Relaxed structures from a DFT study of Mo(PF3)5 adsorbed on Mo(110) precovered with 6.8 O per nm²

They can include metastable forms and reference structures, such as a clean host or a free molecule. Learned potentials proposed many of the starting structures, and made any amorphous part.

A slab (F15Mo101O12P5), relaxed in rev-vdW-DF2 with the first 50 atoms held:
133
Lattice="13.6343 0 0 -4.5448 12.8545 0 0 0 27.5" pbc="T T F"
Mo 0 0 6
Mo 2.727 0 6
Mo 5.454 0 6
Mo 8.181 0 6
Mo 10.907 0 6
Mo -0.909 2.571 6
Mo 1.818 2.571 6
Mo 4.545 2.571 6
Mo 7.272 2.571 6
Mo 9.998 2.571 6
Mo -1.818 5.142 6
Mo 0.909 5.142 6
Mo 3.636 5.142 6
Mo 6.363 5.142 6
Mo 9.089 5.142 6
Mo -2.727 7.713 6
Mo 0 7.713 6
Mo 2.727 7.713 6
Mo 5.454 7.713 6
Mo 8.181 7.713 6
Mo -3.636 10.284 6
Mo -0.909 10.284 6
Mo 1.818 10.284 6
Mo 4.545 10.284 6
Mo 7.272 10.284 6
Mo 0.909 1.286 8.226
Mo 3.636 1.286 8.226
Mo 6.363 1.286 8.226
Mo 9.089 1.286 8.226
Mo 11.816 1.286 8.226
Mo 0 3.856 8.226
Mo 2.727 3.856 8.226
Mo 5.454 3.856 8.226
Mo 8.181 3.856 8.226
Mo 10.907 3.856 8.226
Mo -0.909 6.427 8.226
Mo 1.818 6.427 8.226
Mo 4.545 6.427 8.226
Mo 7.272 6.427 8.226
Mo 9.999 6.427 8.226
Mo -1.818 8.998 8.226
Mo 0.909 8.998 8.226
Mo 3.636 8.998 8.226
Mo 6.363 8.998 8.226
Mo 9.089 8.998 8.226
Mo -2.727 11.569 8.226
Mo 0 11.569 8.226
Mo 2.727 11.569 8.226
Mo 5.454 11.569 8.226
Mo 8.181 11.569 8.226
Mo 1.81 2.58 10.409
Mo 4.531 2.573 10.448
Mo 10.024 2.55 10.432
Mo 0.015 7.705 10.445
Mo 2.767 7.716 10.433
Mo 8.153 7.736 10.447
Mo 1.772 10.299 10.432
Mo 4.537 10.286 10.434
Mo 7.291 10.267 10.428
Mo 2.723 0.01 10.462
Mo 5.434 0.01 10.475
Mo 13.626 0.003 10.477
Mo 7.288 2.561 10.467
Mo 12.724 2.563 10.483
Mo -1.81 5.142 10.503
Mo 3.642 5.137 10.477
Mo 6.35 5.138 10.502
Mo 0.924 5.154 10.474
Mo 9.068 5.152 10.46
Mo 5.466 7.7 10.493
Mo 10.879 7.727 10.457
Mo -3.629 10.29 10.482
Mo -0.931 10.286 10.475
Mo 3.613 12.844 10.46
Mo 6.346 12.836 10.454
Mo 0.958 1.292 12.637
Mo 3.572 1.313 12.592
Mo 6.222 1.287 12.638
Mo 8.249 3.784 12.586
Mo 2.788 3.852 12.625
Mo 9.966 6.457 12.574
Mo 0.948 8.97 12.553
Mo 3.561 9.052 12.571
Mo 2.788 11.565 12.643
Mo 5.525 11.565 12.581
Mo 8.101 11.607 12.613
Mo 11.801 1.377 12.717
Mo 0.13 3.783 12.68
Mo 5.537 3.824 12.684
Mo 10.898 3.886 12.68
Mo -0.956 6.444 12.677
Mo 1.734 6.459 12.668
Mo -1.765 9.001 12.661
Mo 6.3 9.047 12.654
Mo -2.768 11.595 12.679
Mo -0.034 11.613 12.724
Mo 9.183 1.324 12.761
Mo 7.371 6.389 12.789
Mo 4.426 6.472 12.775
Mo 9.08 8.994 12.773
O 6.973 4.73 13.849
O 4.124 4.78 13.827
O 0.434 5.484 13.842
O 11.225 5.552 13.819
O 4.855 8.121 13.815
O -3.131 9.945 13.831
O -0.289 9.888 13.827
O -4.204 12.626 13.809
O 12.271 2.95 13.876
O 7.634 8.082 13.852
O 4.202 12.347 13.859
O 1.49 12.477 13.939
F 3.193 1.719 14.958
P 9.134 1.908 15.044
F 2.944 9.73 15.407
F 9.327 3.344 15.668
F 7.725 1.56 15.787
F -1.76 11.498 15.949
F 10.033 1.121 16.077
P 4.342 1.585 16.177
F 4.736 3.121 16.185
Mo 1.335 12.736 16.156
P 2.818 10.894 16.505
F -0.25 9.823 16.747
F 4.362 11.125 16.743
P -0.378 11.405 16.749
F 3.244 1.671 17.304
F 2.551 9.947 17.728
F -1.033 11.519 18.189
P 6.253 0.414 18.355
F 7.351 1.528 18.633
F 5.128 1.011 19.289
F 2.257 12.204 19.393

A slab (F15Mo101O12P5), relaxed in rev-vdW-DF2 with the first 50 atoms held:
133
Lattice="13.6343 0 0 -4.5448 12.8545 0 0 0 27.5" pbc="T T F"
Mo 0 0 6
Mo 2.727 0 6
Mo 5.454 0 6
Mo 8.181 0 6
Mo 10.907 0 6
Mo -0.909 2.571 6
Mo 1.818 2.571 6
Mo 4.545 2.571 6
Mo 7.272 2.571 6
Mo 9.998 2.571 6
Mo -1.818 5.142 6
Mo 0.909 5.142 6
Mo 3.636 5.142 6
Mo 6.363 5.142 6
Mo 9.089 5.142 6
Mo -2.727 7.713 6
Mo 0 7.713 6
Mo 2.727 7.713 6
Mo 5.454 7.713 6
Mo 8.181 7.713 6
Mo -3.636 10.284 6
Mo -0.909 10.284 6
Mo 1.818 10.284 6
Mo 4.545 10.284 6
Mo 7.272 10.284 6
Mo 0.909 1.286 8.226
Mo 3.636 1.286 8.226
Mo 6.363 1.286 8.226
Mo 9.089 1.286 8.226
Mo 11.816 1.286 8.226
Mo 0 3.856 8.226
Mo 2.727 3.856 8.226
Mo 5.454 3.856 8.226
Mo 8.181 3.856 8.226
Mo 10.907 3.856 8.226
Mo -0.909 6.427 8.226
Mo 1.818 6.427 8.226
Mo 4.545 6.427 8.226
Mo 7.272 6.427 8.226
Mo 9.999 6.427 8.226
Mo -1.818 8.998 8.226
Mo 0.909 8.998 8.226
Mo 3.636 8.998 8.226
Mo 6.363 8.998 8.226
Mo 9.089 8.998 8.226
Mo -2.727 11.569 8.226
Mo 0 11.569 8.226
Mo 2.727 11.569 8.226
Mo 5.454 11.569 8.226
Mo 8.181 11.569 8.226
Mo 4.526 2.584 10.441
Mo 0.899 5.138 10.429
Mo 6.376 5.128 10.421
Mo 11.797 5.163 10.409
Mo -3.626 10.307 10.412
Mo -0.892 10.289 10.435
Mo 1.847 10.26 10.424
Mo 7.261 10.269 10.441
Mo 2.715 0.009 10.487
Mo 5.436 0.007 10.464
Mo -0.895 2.583 10.454
Mo 1.825 2.564 10.494
Mo 7.259 2.575 10.498
Mo 10.004 2.576 10.473
Mo 3.662 5.126 10.456
Mo 9.069 5.14 10.477
Mo -2.727 7.712 10.476
Mo 0.007 7.702 10.474
Mo 2.736 7.683 10.471
Mo 5.455 7.693 10.498
Mo 8.194 7.712 10.453
Mo 4.536 10.27 10.452
Mo 3.642 12.847 10.49
Mo 9.089 12.843 10.476
Mo 6.368 12.853 10.47
Mo 11.819 1.242 12.63
Mo 6.348 1.261 12.614
Mo -0.103 3.919 12.57
Mo 2.654 3.856 12.639
Mo 10.871 3.886 12.622
Mo 1.893 6.421 12.639
Mo 4.632 6.355 12.624
Mo -1.911 9.027 12.618
Mo 0.862 9.043 12.603
Mo 6.43 8.965 12.601
Mo 9.083 9.082 12.617
Mo 0.062 11.476 12.586
Mo 3.72 1.218 12.749
Mo 9.068 1.289 12.744
Mo 5.422 3.864 12.709
Mo 8.101 3.896 12.671
Mo -0.835 6.403 12.683
Mo 7.255 6.352 12.7
Mo 10.071 6.386 12.711
Mo -2.649 11.529 12.669
Mo 5.567 11.496 12.665
Mo 8.288 11.525 12.662
Mo 2.718 11.564 12.653
Mo 0.761 1.316 12.808
Mo 3.691 9.017 12.758
O 7.634 0.328 13.824
O 10.522 0.313 13.838
O 3.965 2.875 13.825
O 1.181 2.973 13.816
O 9.517 2.98 13.816
O -2.174 7.435 13.816
O 0.552 7.414 13.793
O 3.323 7.351 13.813
O 7.883 8.011 13.788
O 4.09 10.642 13.838
O -1.225 12.438 13.836
O -4.029 12.477 13.868
F 9.631 6.264 15.106
F 5.603 8.686 15.082
F 5.763 1.604 15.238
F 2.663 4.988 15.175
Mo 6.282 5.128 15.757
P 6.532 2.766 16.038
F 7.953 2.1 16.051
P 3.933 4.811 16.141
P 8.604 5.433 16.054
P 6.015 7.484 16.086
F 9.574 4.224 16.317
F 3.51 3.397 16.699
F 7.238 8.26 16.708
F 4.925 7.894 17.152
F 3.312 5.697 17.289
F 9.017 6.268 17.337
F 6.062 2.22 17.451
P 6.376 5.078 18.082
F 7.545 4.258 18.763
F 5.196 4.479 18.94
F 6.563 6.406 18.912

A slab (F15Mo101O12P5), relaxed in rev-vdW-DF2 with the first 50 atoms held:
133
Lattice="13.6343 0 0 -4.5448 12.8545 0 0 0 27.5" pbc="T T F"
Mo 0 0 6
Mo 2.727 0 6
Mo 5.454 0 6
Mo 8.181 0 6
Mo 10.907 0 6
Mo -0.909 2.571 6
Mo 1.818 2.571 6
Mo 4.545 2.571 6
Mo 7.272 2.571 6
Mo 9.998 2.571 6
Mo -1.818 5.142 6
Mo 0.909 5.142 6
Mo 3.636 5.142 6
Mo 6.363 5.142 6
Mo 9.089 5.142 6
Mo -2.727 7.713 6
Mo 0 7.713 6
Mo 2.727 7.713 6
Mo 5.454 7.713 6
Mo 8.181 7.713 6
Mo -3.636 10.284 6
Mo -0.909 10.284 6
Mo 1.818 10.284 6
Mo 4.545 10.284 6
Mo 7.272 10.284 6
Mo 0.909 1.286 8.226
Mo 3.636 1.286 8.226
Mo 6.363 1.286 8.226
Mo 9.089 1.286 8.226
Mo 11.816 1.286 8.226
Mo 0 3.856 8.226
Mo 2.727 3.856 8.226
Mo 5.454 3.856 8.226
Mo 8.181 3.856 8.226
Mo 10.907 3.856 8.226
Mo -0.909 6.427 8.226
Mo 1.818 6.427 8.226
Mo 4.545 6.427 8.226
Mo 7.272 6.427 8.226
Mo 9.999 6.427 8.226
Mo -1.818 8.998 8.226
Mo 0.909 8.998 8.226
Mo 3.636 8.998 8.226
Mo 6.363 8.998 8.226
Mo 9.089 8.998 8.226
Mo -2.727 11.569 8.226
Mo 0 11.569 8.226
Mo 2.727 11.569 8.226
Mo 5.454 11.569 8.226
Mo 8.181 11.569 8.226
Mo 13.619 0.005 10.443
Mo 9.972 2.587 10.449
Mo 3.648 5.145 10.443
Mo 9.08 5.138 10.448
Mo 11.765 5.185 10.42
Mo -2.722 7.702 10.438
Mo -0.018 7.728 10.445
Mo 5.467 7.717 10.438
Mo 7.293 10.269 10.422
Mo 6.371 12.84 10.445
Mo 2.694 0.016 10.488
Mo 5.436 0.013 10.478
Mo 8.168 0.014 10.473
Mo 1.784 2.596 10.459
Mo 4.522 2.594 10.486
Mo 7.269 2.587 10.477
Mo 12.694 2.591 10.476
Mo 0.893 5.165 10.466
Mo 6.357 5.152 10.459
Mo 2.75 7.714 10.464
Mo 8.185 7.715 10.483
Mo -0.931 10.28 10.47
Mo 1.792 10.293 10.472
Mo 4.551 10.27 10.465
Mo 9.984 10.285 10.47
Mo 9.058 1.231 12.645
Mo 11.731 1.308 12.569
Mo 5.326 3.857 12.643
Mo -0.123 3.963 12.59
Mo 7.32 6.354 12.559
Mo 1.763 6.499 12.552
Mo 3.665 8.997 12.583
Mo 9.148 8.99 12.584
Mo 5.477 11.55 12.555
Mo -2.771 11.722 12.648
Mo 6.274 1.278 12.714
Mo 0.805 1.403 12.726
Mo 3.546 1.355 12.729
Mo 8.114 3.8 12.701
Mo 2.594 3.9 12.7
Mo 10.849 3.89 12.748
Mo 4.532 6.435 12.726
Mo 9.946 6.392 12.708
Mo -0.99 6.516 12.737
Mo 0.956 9.048 12.672
Mo 6.363 9.028 12.707
Mo -1.788 9.101 12.662
Mo 2.726 11.554 12.731
Mo 8.161 11.577 12.697
Mo -0.033 11.652 12.712
O 7.752 2.163 13.84
O 3.964 4.85 13.842
O 5.02 8.024 13.844
O 7.827 9.907 13.831
O -0.389 9.976 13.845
O 4.269 12.427 13.841
O 4.949 2.259 13.883
O 1.156 3.046 13.874
O 2.411 9.853 13.882
O 1.412 12.488 13.915
O -4.161 12.643 13.852
O -1.392 12.592 13.884
F 11.767 1.332 14.843
P 0.123 6.711 14.753
F 7.331 6.759 14.829
P 11.211 2.965 14.873
F 1.669 6.156 14.995
F 7.935 4.489 15.191
F -2.891 9.583 15.188
Mo 10.867 6.209 15.283
P 8.642 5.926 15.471
F 0.365 8.012 15.622
F 10.039 2.563 15.857
F 12.327 3.292 15.958
F -0.451 5.834 16.021
P 10.676 8.29 16.17
F 7.982 6.079 16.915
F 9.35 8.748 16.897
F -1.939 8.851 17.24
P 10.693 5.46 17.549
F 9.865 4.202 18.005
F -1.581 5.112 18.256
F 10.137 6.456 18.638

A slab (F15Mo101O12P5), relaxed in rev-vdW-DF2 with the first 50 atoms held:
133
Lattice="13.6343 0 0 -4.5448 12.8545 0 0 0 27.5" pbc="T T F"
Mo 0 0 6
Mo 2.727 0 6
Mo 5.454 0 6
Mo 8.181 0 6
Mo 10.907 0 6
Mo -0.909 2.571 6
Mo 1.818 2.571 6
Mo 4.545 2.571 6
Mo 7.272 2.571 6
Mo 9.998 2.571 6
Mo -1.818 5.142 6
Mo 0.909 5.142 6
Mo 3.636 5.142 6
Mo 6.363 5.142 6
Mo 9.089 5.142 6
Mo -2.727 7.713 6
Mo 0 7.713 6
Mo 2.727 7.713 6
Mo 5.454 7.713 6
Mo 8.181 7.713 6
Mo -3.636 10.284 6
Mo -0.909 10.284 6
Mo 1.818 10.284 6
Mo 4.545 10.284 6
Mo 7.272 10.284 6
Mo 0.909 1.286 8.226
Mo 3.636 1.286 8.226
Mo 6.363 1.286 8.226
Mo 9.089 1.286 8.226
Mo 11.816 1.286 8.226
Mo 0 3.856 8.226
Mo 2.727 3.856 8.226
Mo 5.454 3.856 8.226
Mo 8.181 3.856 8.226
Mo 10.907 3.856 8.226
Mo -0.909 6.427 8.226
Mo 1.818 6.427 8.226
Mo 4.545 6.427 8.226
Mo 7.272 6.427 8.226
Mo 9.999 6.427 8.226
Mo -1.818 8.998 8.226
Mo 0.909 8.998 8.226
Mo 3.636 8.998 8.226
Mo 6.363 8.998 8.226
Mo 9.089 8.998 8.226
Mo -2.727 11.569 8.226
Mo 0 11.569 8.226
Mo 2.727 11.569 8.226
Mo 5.454 11.569 8.226
Mo 8.181 11.569 8.226
Mo 1.811 2.575 10.417
Mo 7.288 2.579 10.448
Mo 10.022 2.561 10.42
Mo 2.758 7.717 10.44
Mo 1.78 10.303 10.445
Mo 4.532 10.287 10.443
Mo 7.283 10.264 10.43
Mo 6.355 12.83 10.441
Mo 2.727 0.01 10.458
Mo 5.444 0.012 10.469
Mo 8.169 0.005 10.469
Mo 4.529 2.574 10.457
Mo 12.724 2.561 10.479
Mo -1.809 5.148 10.505
Mo 0.925 5.148 10.477
Mo 3.638 5.134 10.485
Mo 6.344 5.143 10.505
Mo 9.065 5.152 10.469
Mo 0.018 7.711 10.45
Mo 5.46 7.7 10.499
Mo 8.152 7.736 10.452
Mo 10.882 7.721 10.454
Mo -3.63 10.286 10.472
Mo -0.925 10.283 10.47
Mo 9.081 12.85 10.471
Mo 3.551 1.289 12.593
Mo 6.251 1.296 12.61
Mo 9.117 1.287 12.633
Mo 8.253 3.762 12.591
Mo 9.969 6.447 12.582
Mo 0.939 8.972 12.587
Mo 3.553 9.052 12.573
Mo 5.52 11.574 12.582
Mo 8.091 11.615 12.615
Mo 0.975 1.288 12.655
Mo 11.795 1.375 12.668
Mo 0.128 3.777 12.679
Mo 2.799 3.832 12.659
Mo 5.533 3.827 12.682
Mo 10.878 3.875 12.691
Mo -0.96 6.435 12.681
Mo 1.731 6.462 12.669
Mo -1.768 8.996 12.654
Mo 6.295 9.049 12.661
Mo 9.074 9 12.742
Mo -2.774 11.589 12.653
Mo -0.051 11.558 12.716
Mo 2.767 11.556 12.676
Mo 7.381 6.4 12.801
Mo 4.417 6.468 12.781
O 6.98 4.735 13.838
O 0.438 5.464 13.837
O 11.222 5.538 13.83
O 4.84 8.126 13.824
O -3.109 9.952 13.823
O 1.403 12.538 13.826
O 4.193 12.538 13.795
O -4.207 12.617 13.807
O 12.254 2.923 13.856
O 4.131 4.772 13.851
O 7.638 8.093 13.854
O -0.314 9.875 13.969
F 3.714 0.989 15.018
F 2.845 10.508 15.36
F 1.48 7.709 15.767
F 10.321 8.295 15.889
P -1.121 12.709 16.2
F -0.731 6.963 16.251
Mo -0.514 10.428 16.269
F 1.92 0.283 16.416
F 9.566 10.539 16.359
P -2.784 9.641 16.547
P 1.759 10.977 16.453
P 0.206 8.185 16.598
F 2.28 12.449 16.66
F 4.068 0.785 17.305
F 2.524 10.323 17.676
F 0.691 7.698 18.007
F -3.101 9.192 18.036
P -0.612 10.799 18.532
F -1.857 11.574 19.14
F 0.502 11.667 19.25
F -0.608 9.601 19.56
